Calculated properties

## ordered InAs0.8Sb0.2 [R3m, no. 160]
optB86b-vdW results
remark: doubtful: it includes the strain energy of another functional's geometry
energy of formation: -0.14 eV per atom